Simulation summary

PBEsol on HSE06 geometries gives a substitutional S dopant paired with C in an interstitial position (S_Si–C_i) in diamond cubic silicon (Fd-3m) (charge +1, spin 1/2, about Cs symmetry, nucleus: S with 1 C at 1.74 Å and 2 Si at 2.26 Å, part of the defect, 1.74 Å from the atom with the most spin) (remark: another electronic state than HSE06's; the isotropic part lacks core polarization) an isotropic component of the sulfur-33 hyperfine interaction of -0.83 MHz and a dipolar part T of the ³³S hyperfine tensor (A∥ = A_iso + 2T) of -0.16 MHz.